DFT results

When potassium chromium disulfide(11-20) surface (#164) (film thickness 7.2 Å) is calculated with HSEsol, the max. atomic spin moment m_s is 3.140 μ_B.
When a neutral Sb vacancy (site 2 of 2) in B4PAsSb2 (R3m) (32-atom cell) is calculated with DFT (r2SCAN) (remark: doubtful), the max. atomic spin moment m_s is 0.377 μ_B.
When the (0001) surface of FeCuO3 (R-3) (4.5 Å film) is calculated with LDA+U (remark: not the ground state), the max. atomic spin moment m_s is 2.945 μ_B.
When barium cobalt tantalate (#164) is calculated with DFT (r2SCAN), the max. atomic spin moment m_s is 2.673 μ_B.
We ran LDA+U on MnPdPtO6 (P312) and found that its max. atomic spin moment m_s is 3.157 μ_B.
When X1-gadolinium oxyorthosilicate is calculated with DFT (r2SCAN), the max. atomic spin moment m_s is 6.931 μ_B.
When Sm3SbO3 (#12) is calculated with hybrid DFT (HSE06), the max. atomic spin moment m_s is 5.040 μ_B.
When the (110) surface of VInF3 (C2/m) (11.1 Å film) is calculated with DFT (r2SCAN), the max. atomic spin moment m_s is 2.018 μ_B.
When orthorhombic europium(III) fluoride is calculated with DFT-PBEsol, the max. atomic spin moment m_s is 5.984 μ_B.
When Ti substituting for Sr in SrCu2O3 (Cmmm) (1 in 6) is calculated with hybrid DFT (HSE06), the max. atomic spin moment m_s is 0.713 μ_B.
We ran hybrid DFT (HSE06) on an arsenic-on-oxygen substitution in iron(II,III) oxide (#141) (1 out of 16) and found that its max. atomic spin moment m_s is 4.088 μ_B.
We ran HSEsol on GdLa2O3(10-10) surface (#164) (film thickness 6.1 Å) (remark: doubtful: the result may have an error that comes from the set-up or the analysis) and found that its max. atomic spin moment m_s is 6.942 μ_B.